[r²SCAN with HSE06 band edges] amorphous Al2O3 with a crystalline HfZrN2 overlayer, with 2 interfacial O atoms per nm² (remark: a learned potential made the glass; doubtful): p-type Schottky barrier = 4.506 eV
[r²SCAN+rVV10] Fm-3m DyH2(111) covered by Fm-3m PrH2(110): work of interfacial separation = 0.84 J/m^2, d_min (film–substrate) = 2.39 Å, contact potential difference = -1.12 eV
[HSE06 + SOC] CdSe/ZnTe heterostructure, (001) orientation, at the in-plane lattice constant of GaSb: conduction band offset Ec(ZnTe) − Ec(CdSe) = 1.350 eV, valence band offset Ev(CdSe) − Ev(ZnTe) = -0.780 eV, calculated bandgap of CdSe = 1.388 eV, calculated bandgap of ZnTe = 1.959 eV [observed: the interface of ZnTe with CdSe: conduction band offset = 1.35 eV (ZnTe's edge is the higher, film); the interface of ZnTe with CdSe (zincblende): valence band offset = 0.64 eV (in size, film, type II alignment, x-ray photoelectron spectroscopy)]
[r²SCAN+rVV10 with HSE06 band edges] Fd-3m YRh2(111)/P41212 TeO2(100) interface (remark: this method failed a lab check: a barrier's change between two metals on one substrate): n-type Schottky barrier = 2.08 eV, p-type Schottky barrier = 2.05 eV
[r²SCAN+rVV10 with HSE06 band edges] I4/mmm XeF2(101) on Fm-3m SrO(100): valence band offset Ev(XeF2) − Ev(SrO) = -2.28 eV, conduction band offset Ec(XeF2) − Ec(SrO) = -3.17 eV
[HSE06 + SOC] CdTe/Cd0.5625Mg0.4375Te on CdTe(001): conduction band offset Ec(Cd0.5625Mg0.4375Te) − Ec(CdTe) = 0.397 eV, valence band offset Ev(CdTe) − Ev(Cd0.5625Mg0.4375Te) = 0.277 eV, calculated bandgap of CdTe = 1.266 eV, calculated bandgap of Cd0.5625Mg0.4375Te = 1.941 eV
[r2SCAN] Sb_Si at the ZrSi(001)/Si(111) interface, at a coverage of 1.95 × 10¹⁴ atoms cm⁻² (remark: the contact is strongly strained; an idealized interface; this method failed its lab check): energy with respect to the main interfacial site when replacing Si in the silicon interior = 0.96 eV, energy for Si-site substitution in the sixth atomic plane of Si with respect to the main interfacial site = 0.93 eV, energy at the substitutional site in the third Si atomic layer relative to the main interface site = 0.72 eV, energy for Si-site substitution in the second atomic layer of Si with respect to the main interfacial site = 0.48 eV, energy with respect to the main interfacial site when replacing Si in the first atomic layer of silicon = 0.00 eV, relative energy E_rel at the silicon site in the 1st atomic plane of ZrSi (main interface site taken as zero) = 0.58 eV
[r²SCAN+rVV10] I-42d AgGaSe2(103) on I-42d AgInSe2(103): work of separation (WoS) = 1.21 J/m^2, closest approach of atoms across the junction = 2.41 Å, interface dipole = -0.30 eV